Computed values

crystal & symmetry & system & method & remark & result \\
\hline
hydroxylated α-cristobalite SiO$_2$(101) (single silanols, 4.9 OH/nm²) & - & reaction Zn-O-H* + Ti(OMe)4 → Zn-O-Ti(OMe)3* + MeOH (next cycle's ligand exchange; following O-H* + ZnMe2 → O-ZnMe* + CH4 and then O-ZnMe* + H2O → O-Zn(OH)* + CH4; the grafted Zn is bonded to one O and one OH of the surface), simulation box cross-sectional area: 1.63 nm2 & transition-state theory on RPBE//r2SCAN+rVV10 & r2SCAN+rVV10 missed its lab check on barriers & log10 of the rate constant of crossing the barrier in s⁻¹ (from the adsorbed state, 100 °C) 4.6; log10 of the rate constant of crossing the barrier in s⁻¹ (from the adsorbed state, 200 °C) 6.3; log10 of the rate constant of crossing the barrier in s⁻¹ (from the adsorbed state, 300 °C) 7.4; log10 of the rate constant of crossing the barrier in s⁻¹ (from the adsorbed state, 400 °C) 8.2 \\
monoclinic HfO$_2$ & P2$_1$/c & interstitial Ni atom, spin magnetic moments of 0 and 1 μB in charge states +2 and +1, respectively & DD-r2SCAN & a lower electronic state was found; the host also self-traps holes; such values missed their lab check & emission width at 0 K (hole capture at charge +1) 0.62 eV \\
diamond cubic Si & Fd-3m & Au on Si's site next to Sn on Si's site, charge 0, spin 1/2, about Cs symmetry, nucleus: Si with 3 Si at 2.32 to 2.37 Å and 1 Au at 2.40 Å, with the most spin, mean of 2 alike & HSE06 & - & net spin on the atom (in its Voronoi cell) 0.196 electrons; net s spin on the atom (in its PAW sphere) 0.011 electrons; net p spin on the atom (in its PAW sphere) 0.075 electrons; net d spin on the atom (in its PAW sphere) 0.001 electrons \\
the reaction N2O* → NO* + N* on Ru(0001) precovered with 2.9 CH2CHCH2 per nm² & - & 1.02 nm² cell & rev-vdW-DF2 & - & N-N distance in the transition state (breaking bond) 1.69 Å; magnitude of the transition state's imaginary frequency (rigid slab) 322 cm-1; net Bader charge on the adsorbate in the transition state -1.32 e; zero-point correction to the forward barrier -0.02 eV \\